Computed values

compound, case, functional, remark, result
amorphous oxide with a metal composition of In:Ga:Zn = 5:1:6, "O atom (neighbours Zn at 2.00 Å (which has 4 O), Zn at 2.02 Å (4 O), In at 2.20 Å (6 O), In at 2.50 Å (5 O)), quenched sample no. 6, free of defects, convolved with a 1 eV broadening function, energies calibrated on the observed peak of ZnO", r2SCAN with half a core hole, not checked against measurements; a learned potential made the glass, "absolute height of the 1st of 3 peaks in the oxygen K-edge absorption spectrum 1.35 Mb; O K-edge XANES peak height (absolute cross section, 2nd of 3 peaks) 0.88 Mb; maximum cross-section of the 3rd of 3 peaks in the O K-edge absorption spectrum 0.48 Mb"
amorphous Ga-Zn oxide (Ga:Zn = 1:2), "O atom (neighbours Ga at 1.88 Å (which has 4 O), Zn at 1.97 Å (4 O), Zn at 2.02 Å (4 O), Zn at 2.42 Å (5 O)), defect-free, quenched sample 7, 1 eV broadening, energy scale calibrated to ZnO's measured peak", r2SCAN with a full core hole, not checked against measurements; a learned potential made the glass, "absolute height of the 1st of 4 peaks in the oxygen K-edge absorption spectrum 1.03 Mb; O K-edge XANES peak height (absolute cross section, 2nd of 4 peaks) 0.83 Mb; maximum cross-section of the 3rd of 4 peaks in the O K-edge absorption spectrum 0.67 Mb; O K-edge absorption cross section at the 4th of 4 peaks 0.45 Mb"
low-density amorphous structure of InGaZnO₄ at 5.24 grams per cubic centimetre, "O atom (of a hydroxyl; neighbours Zn at 2.11 Å (which has 4 O), In at 2.28 Å (6 O), In at 2.37 Å (6 O); H at 0.975 Å; 0.97 Å from the defect) at interstitial H (charge +1; as a hydroxyl; nearest metals Zn at 2.5 Å, Zn at 2.5 Å, In at 2.8 Å, In at 2.8 Å and Ga at 2.9 Å), broadening = 1 eV, energy calibrated to expt. ZnO peak", r2SCAN with a full core hole, not checked against measurements; a learned potential made the glass; includes a lasting rearrangement of the glass, "absolute height of the 1st of 2 peaks in the oxygen K-edge absorption spectrum 1.35 Mb; O K-edge XANES peak height (absolute cross section, 2nd of 2 peaks) 0.98 Mb"